Computed values

Formula & System & Functional & Remark & Result \\
\hline
methylated amorphous SiO2 (a model of SiOCH), with 2.8 Si-CH3 and 1.4 OH per nm² & reaction O-H* + SiH2(NEt2)2 → O-SiH2(NEt2)* + HNEt2 (SiH2(NEt2)2 = bis(diethylamino)silane) at a full inhibitor layer of (dimethylamino)trimethylsilane (bound by SiMe3(NMe2) + H* → SiC3H9* + C2H7N; 0.7 per nm²), 1.45 nm² cell, gas at 10 Pa & transition-state theory on optB88-vdW//r2SCAN+rVV10 & not checked against measurements; a higher saddle may lie on the way; an unconfirmed saddle; one patch of a glass that a learned potential made; the by-product is still bonded; the slab may have a lower form; with estimated vibrations & log10 of the backward rate constant (s⁻¹) at 250 °C 4.6 \\
clean Si-Co-Si trilayer-terminated CoSi2(111) & Cl atom (in Cl3Hf; bonded to Hf) of reacted HfCl4 (split into Cl3Hf (on Co and Si) and Cl (on Co and Si)), θ = 0.91 nm⁻² & PBEsol ΔSCF on r2SCAN+rVV10 geometries & its lab check passed, but had no case like this; other products may be lower & Cl 2p3/2 core-level binding energy relative to E_F (calibrated against one experimental peak) 198.37 eV \\
Ru(10-15): cyclo[C(CHCH)CHCHCHCHCH]* → cyclo[C(CHC)CHCHCHCHCH]* + H* & - & rev-vdW-DF2 & this method missed its lab check & reaction barrier measured from the adsorbed reactant 0.38 eV \\
InGaZnO4 in the amorphous phase & Zn atom (bonded to 4 O; 2.74 Å from the defect) at an O vacancy (charge +2; the missing O was bonded to 1 In and 3 Zn; nearest metals Zn at 2.0 Å, In at 2.2 Å, Zn at 2.4 Å, Zn at 2.7 Å and Zn at 3.3 Å) & LAK on r2SCAN geometries & such values missed their lab check; a learned potential made the glass; includes a lasting rearrangement of the glass & ⁶⁷Zn C_Q -17.2 MHz \\
cyclo[C(CCH)CHCHCHCH] adsorbed on Al/Ir-terminated IrAl(110) & - & RPBE//rev-vdW-DF2 & the same calculation in rev-vdW-DF2 missed its lab check & formation energy ΔE_f with respect to gaseous CH4 and H2 9.93 eV \\
HfF4 adsorbate on a hydroxylated monoclinic ZrO2(-111) surface with a bridging OH coverage of 4.5 per nm² & molecular adsorption, coverage 0.75 nm⁻² & r2SCAN+rVV10 & a bond of the surface opens & total Bader charge summed over the adsorbate atoms, net of nuclear charge -0.17 e; vacuum-level change caused by the adsorbate 0.82 eV \\
amorphous indium-zinc oxide (1:3 In:Zn) & In atom (bonded to 4 O and 1 H; to 5 O without the defect; 1.90 Å from the defect) at an O vacancy holding one H (charge +1; as H on metal; the missing O was bonded to 1 In and 3 Zn; nearest metals In at 1.9 Å, Zn at 2.0 Å, Zn at 2.0 Å, Zn at 2.3 Å and Zn at 3.4 Å) & r2SCAN & not checked against measurements; a learned potential made the glass; includes a lasting rearrangement of the glass; without the cell's charged background, about 0.2 eV higher per unit of positive charge; with the core hole its sign may differ & initial-state chemical shift of the In 1s binding energy from its mean in the defect-free film 0.47 eV; change in the atom's initial-state In 1s binding energy on introducing the defect 0.50 eV \\
clean (110) surface of molybdenum & reaction SiH2(NEt2)2 → SiH(NEt2)2* + H* (SiH2(NEt2)2 = bis(diethylamino)silane) at a full inhibitor layer of (dimethylamino)trimethylsilane (bound by SiMe3(NMe2) → SiC5H14N* + ½ H2; 2.0 per nm²), less one molecule per cell,, at a gas pressure of 10 Pa, in a 1.54 nm² simulation cell & transition-state theory on r2SCAN+rVV10 & not checked against measurements; assumes that the H is carried off; with estimated vibrations & log10 of the site-normalised net rate (s⁻¹) at 150 °C, parallel reactions not considered 4.3; log10 of the site-normalised net rate (s⁻¹) at 250 °C, parallel reactions not considered 4.2; log10 of the site-normalised net rate (s⁻¹) at 350 °C, parallel reactions not considered 4.2 \\
gas-phase GeCl3(NH2) fragmenting into GeCl2(NH2) and atomic chlorine & - & PBE0-D3(BJ)//ωB97X-D3(BJ) & not checked against measurements & bond strength (BDE, 0 K) 3.79 eV \\
amorphous HfO2 with 6.7×10¹⁴ OH/cm² & reaction Hf(NMe2)4 → HfC8H24N4(H)* (in which the surface's O-H bond parts, with what it took from the surface in brackets; Hf(NMe2)4 = tetrakis(dimethylamido)hafnium) at a full inhibitor layer of acetylacetone (enol) (bound by Hacac + OH* → C5H7O2* + H2O; 3.3 per nm²), less one molecule per cell,, at a gas pressure of 10 Pa, in a 1.19 nm² simulation cell & transition-state theory on HSE06-D3(BJ)//r2SCAN+rVV10 & not checked against measurements; from a constrained structure, not a true saddle; one patch of a glass that a learned potential made; the product can fall back, so it assumes a further step that takes 1 s; the top may be a constrained point on the way into the layer; with estimated vibrations & log10 of the site-normalised net rate (s⁻¹) at 150 °C, parallel reactions not considered -13.7; log10 of the site-normalised net rate (s⁻¹) at 250 °C, parallel reactions not considered -15.1; log10 of the site-normalised net rate (s⁻¹) at 350 °C, parallel reactions not considered -16.0 \\
bare α-Al2O3 (0001) substrate & O atom (bonded to H and C, and to Al of the surface) of intact adsorbed EtOH, θ = 0.73 nm⁻² & r2SCAN on r2SCAN+rVV10 geometries & - & ground-state q_Bader(O) -1.27 e; q_Bader(O) with the core hole (hole charge included) -0.82 e; adsorbate Bader electron gain in the core-hole state (overstates charge transfer) 0.13 \\
gas-phase GaHF2 fragmenting into GaHF and atomic fluorine & - & ωB97M-V//ωB97X-D3(BJ) & not checked against measurements & bond strength (BDE, 0 K) 5.41 eV \\
amorphous Si3N4 with 4.3 NH2 and 4.3 NH per nm² & reaction [C6H5S]* + HfCl4 → Cl* + [C6H5S]HfCl3 at a full inhibitor layer of benzenethiol (bound by PhSH + NH2* → C6H5S* + NH3; 3.4 per nm²), less one molecule per cell,, 1.16 nm² cell & rev-vdW-DF2//r2SCAN+rVV10 & not checked against measurements; its edge-sharing tetrahedra may be unusually reactive; one patch of a glass that a learned potential made; the slab has a lower form & reaction energy from the separated reactants to the adsorbed products -0.68 eV; ΔE, separated reactants → separated products 0.60 eV \\
wurtzite Al0.67Sc0.33N with Ca on 8.33% of the cation sites and O on 8.33% of the anion sites & stress-free, one quasi-random Al28Sc16Ca4N44O4 cell & r2SCAN & - & longitudinal sound velocity v_33^D 8.59 km s⁻¹ \\
Sn(NMe2)4 adsorbed on Si(100)-(2×1), with one H on each dimer atom & coverage 0.85 per nm², intact & r2SCAN+rVV10 & at best metastable, as a reacted form is lower in r2SCAN+rVV10 & total Bader charge summed over the adsorbate atoms, net of nuclear charge 0.00 e; vacuum-level change caused by the adsorbate -0.18 eV \\
WCl4 on W(110) & - & detailed balance with unit sticking on rev-vdW-DF2 & this method missed its lab check on binding energies & log₁₀ of the desorption rate coefficient in s⁻¹ at 200 °C -38.6; log₁₀ of the desorption rate coefficient in s⁻¹ at 300 °C -28.6; log₁₀ of the desorption rate coefficient in s⁻¹ at 400 °C -21.7 \\